Crystal, Space group, Case, expt., Method, Remark, Result
AuNi2Pt3, "P4/mmm, no. 123", at p = 5 GPa, -, DFT-HSE06, -, density of states within about 0.2 eV of the Fermi energy 0.357 states/eV per atom; spin polarisation in the vicinity of the Fermi level -27.64 %; largest single-site spin moment (m_max) 1.302 Bohr magnetons
CaZrP, P4/nmm, -, -, r2SCAN+rVV10, -, density of states within about 0.2 eV of the Fermi energy 0.272 states/eV per atom
Au2HfIn, "P4/mmm, no. 123", -, -, r2SCAN+SOC, -, density of states within about 0.2 eV of the Fermi energy 0.598 states/eV per atom; mean Fermi speed 5.111 10⁵ m/s
Hf4CuC2S, P-6m2, -, -, DFT-HSE06, -, density of states within about 0.2 eV of the Fermi energy 0.483 states/eV per atom
hcp Au, -, +1% uniaxial deformation along [11-20], -, DFT-r2SCAN, -, density of states within about 0.2 eV of the Fermi energy 0.279 states/eV per atom; mean Fermi speed 13.97 10⁵ m/s
Hf2VS3Se3, R3, -, -, TPSS, -, density of states within about 0.2 eV of the Fermi energy 0.398 states/eV per atom; spin polarisation in the vicinity of the Fermi level 84.40 %; largest single-site spin moment (m_max) 1.254 Bohr magnetons
Cu2MoNi, "P4/mmm, no. 123", lattice fixed to that of MoRu2Ni, -, BLYP, -, density of states within about 0.2 eV of the Fermi energy 1.337 states/eV per atom; mean Fermi speed 2.176 10⁵ m/s; spin polarisation in the vicinity of the Fermi level -23.65 %; largest single-site spin moment (m_max) 1.060 Bohr magnetons
CrV4, "I4/m, no. 87", -, -, DFT (LDA), -, density of states within about 0.2 eV of the Fermi energy 1.439 states/eV per atom
Ga4PSb3, R3m, -, -, DFT-HSE06, -, density of states within about 0.2 eV of the Fermi energy 0.019 states/eV per atom
AgCuPt, "P3m1, no. 156", -, -, DFT-PBEsol, -, density of states within about 0.2 eV of the Fermi energy 0.352 states/eV per atom; mean Fermi speed 8.554 10⁵ m/s; modulus of rigidity (Hill average) 64.96 GPa; Young's modulus E in the Hill approximation 174.6 GPa; C11 315.8 GPa; C12 137.6 GPa
AlGaSr2, "R3m, no. 160", -, -, HSE06+D3(BJ), -, density of states within about 0.2 eV of the Fermi energy 0.346 states/eV per atom; modulus of rigidity (Hill average) 17.86 GPa; Young's modulus E in the Hill approximation 44.35 GPa; C11 81.53 GPa; C12 13.25 GPa; C13 8.79 GPa
BeSSe4Sn4, "R3m, no. 160", lattice fixed to that of BeZn4SSe4, -, DFT-PBEsol, -, density of states within about 0.2 eV of the Fermi energy 0.465 states/eV per atom
Ga2LaMgPd, "F222, no. 22", -, -, DFT-r2SCAN, -, density of states within about 0.2 eV of the Fermi energy 0.687 states/eV per atom
Sn3Si7, I-4m2, at 1.5 GPa, -, MS0, -, density of states within about 0.2 eV of the Fermi energy 0.089 states/eV per atom
GaMnNi2, "P4/mmm, no. 123", -, "GaMnNi2 (phase not stated): ordered moment 2.8 μB (for Mn, 100 K, polarised neutron diffraction)", DFT-HSE06, doubtful: it relaxed to a cell whose proportions differ from the given one's by over 8%, density of states within about 0.2 eV of the Fermi energy 0.282 states/eV per atom; spin polarisation in the vicinity of the Fermi level -10.50 %; largest single-site spin moment (m_max) 4.106 Bohr magnetons
PtSSe3Ti, "Pm, no. 6", -0.75% isotropic strain within the (100) plane, -, rVV10, -, "density of states within about 0.2 eV of the Fermi energy 0.089 states/eV per atom; E_strained − E_unstrained 0.992 meV per atom; average in-plane normal stress (+ tensile, − compressive) -1.016 GPa"
NiSn4, "I4/mmm, no. 139", -1.2% isotropic strain within the (001) plane, -, DFT-HSE06, -, "density of states within about 0.2 eV of the Fermi energy 0.382 states/eV per atom; average in-plane normal stress (+ tensile, − compressive) -2.141 GPa"
AlMg3Ti4, "P4/mmm, no. 123", lattice fixed to that of Mg3Sc4Al, -, DFT-r2SCAN, -, density of states within about 0.2 eV of the Fermi energy 0.923 states/eV per atom; spin polarisation in the vicinity of the Fermi level 16.29 %
NbMo2VSi4, Pmm2, -, -, r2SCAN+D3(BJ)+SOC, -, density of states within about 0.2 eV of the Fermi energy 0.523 states/eV per atom
Rh3Zn, "P-6m2, no. 187", -, -, DFT (LDA), -, density of states within about 0.2 eV of the Fermi energy 1.227 states/eV per atom; mean Fermi speed 3.186 10⁵ m/s
Hf3Si2, P4/mbm, -1% biaxial strain in the (001) plane, -, WC, -, density of states within about 0.2 eV of the Fermi energy 0.699 states/eV per atom
Mo3N2W, "Pmm2, no. 25", -, -, r2SCAN+SOC, -, density of states within about 0.2 eV of the Fermi energy 0.357 states/eV per atom
AgAs4Zr2, "P-4m2, no. 115", -, -, HSE12s+SOC, -, density of states within about 0.2 eV of the Fermi energy 0.153 states/eV per atom
Ir2NiPt, "I-4m2, no. 119", -, -, BEEF-vdW, -, density of states within about 0.2 eV of the Fermi energy 1.270 states/eV per atom; mean Fermi speed 3.174 10⁵ m/s
As4Cd2GeSn, "I-42m, no. 121", -, -, DFT (LDA), -, density of states within about 0.2 eV of the Fermi energy 0.105 states/eV per atom
GePdTi, "P-62m, no. 189", -, -, DFT-r2SCAN, -, density of states within about 0.2 eV of the Fermi energy 0.478 states/eV per atom
Cd4Se5Sn, "I4/mmm, no. 139", +2% uniaxial deformation along [110], -, DFT (LDA), -, "density of states within about 0.2 eV of the Fermi energy 0.189 states/eV per atom; E_strained − E_unstrained 2.642 meV per atom; σ (uniaxial, tension positive) 1.905 GPa"
SiTaZr, "I4/mmm, no. 139", shear strain of +4.5% between the [001] and [100] directions, -, DFT-PBEsol, -, density of states within about 0.2 eV of the Fermi energy 0.503 states/eV per atom; E_strained − E_unstrained 9.737 meV per atom; τ 3.902 GPa
Ru4TaTi3, "P4/mmm, no. 123", -, -, HISS, -, density of states within about 0.2 eV of the Fermi energy 0.193 states/eV per atom
TiAl3-type Pt3V, -, +0.75% uniaxial deformation along [110], "unstrained Pt3V (phase not stated): ordered moment 1 μB (for V, 1.7 K, atomically ordered)", DFT-PBEsol, -, "density of states within about 0.2 eV of the Fermi energy 0.943 states/eV per atom; mean Fermi speed 3.012 10⁵ m/s; spin polarisation in the vicinity of the Fermi level 25.68 %; largest single-site spin moment (m_max) 0.478 Bohr magnetons; E_strained − E_unstrained 0.884 meV per atom; σ (uniaxial, tension positive) 2.564 GPa"
BaRh2Zn, "R-3m, no. 166", -, -, DFT-r2SCAN, -, "density of states within about 0.2 eV of the Fermi energy 0.590 states/eV per atom; mean Fermi speed 2.499 10⁵ m/s; directionally averaged bare plasma frequency 2.238 eV; in-plane Drude plasma frequency 2.607 eV; product of resistivity and electron mean free path, averaged over directions 29.68 10⁻¹⁶ Ω m²; bulk resistivity × MFP, basal plane 20.80 10⁻¹⁶ Ω m²"
Ag3Al2La, "P6/mmm, no. 191", -, -, DFT (LDA), -, density of states within about 0.2 eV of the Fermi energy 0.527 states/eV per atom